- Zn2HgBeTe4 (Pm, no. 6): MACE-MPA-0 (machine-learned potential) average volume per atom 30 Å^3/atom
- Li3Co4O4F3 (I4/mmm): PET-OMat-S (machine-learned potential) average volume per atom 9 Å^3/atom
- Sn2CGe (P-6m2, no. 187): rev-vdW-DF2 average volume per atom 24 Å^3/atom
- Ni2PtZrSi4 (Pm, no. 6), under 8 GPa: PBEsol average volume per atom 13 Å^3/atom
- VMoTiN3 (Imm2, no. 44), under 3 GPa: LDA average volume per atom 9 Å^3/atom
- Nb2Cr2C3Si (P3m1, no. 156), biaxial ε∥ = +0.5%, (0001) plane: LDA average volume per atom 11 Å^3/atom
- KNaCo4Se4 (C2/m), +1.5% biaxial strain in the (001) plane: SevenNet-l3i5 (machine-learned potential) average volume per atom 20 Å^3/atom
- Zr2Se3Te (P3m1, no. 156): PBE+D3(BJ) average volume per atom 25 Å^3/atom
- L12 AuFe3: MACE-MPA-0 (machine-learned potential) average volume per atom 14 Å^3/atom
- Zr2HfCo6Si6 (C2/m, no. 12), biaxial ε∥ = +2%, (100) plane: PBE average volume per atom 14 Å^3/atom
- Mo3WTe8 (Imm2, no. 44), +2.4% uniaxial strain parallel to [001]: rev-vdW-DF2 average volume per atom 26 Å^3/atom
- LaGe3 (Pm-3m): r²SCAN average volume per atom 22 Å^3/atom
- Zn3CaO4 (Amm2, no. 38), biaxial ε∥ = +1%, (010) plane: LDA average volume per atom 13 Å^3/atom
- ZnMgO2 (P-4m2, no. 115), under 12 GPa: AM05 average volume per atom 11 Å^3/atom
- ZnPb3S3Se (Pm, no. 6): PBEsol average volume per atom 29 Å^3/atom
- HgCd3Se3Te (P3m1, no. 156): PBEsol average volume per atom 30 Å^3/atom